First-principles data

With DD-RSH-CAM, we obtain for a P-on-Si substitution in Si<sub>2</sub>CN<sub>4</sub> (Aea2, No. 41) (remark: this method missed its lab check) a max. stable charge state q of 1 e and a lowest stable defect charge state of -1 e. With r2SCAN with HSE06 band edges, we obtain for Ga on C's site in 3C-SiC (F-43m) (remark: a charge may not be stable; this method missed its lab check) a max. stable charge state q of 3 e. With hybrid DFT (HSE06), we obtain for an Al-on-Zr substitution in ordered Hf<sub>0.5</sub>Zr<sub>0.5</sub>O<sub>2</sub> (Cmmm, No. 65) (remark: a further charge may be stable; not checked against measurements) a max. stable charge state q of 3 e and a lowest stable defect charge state of -1 e. With r2SCAN with HSE06 band edges, we obtain for an Au interstitial in ordered Ge<sub>0.25</sub>Si<sub>0.75</sub> (P-4m2, No. 115) (ordered phase of the alloy) (remark: a lower state may be missing; this method missed its lab check) a max. stable charge state q of 1 e.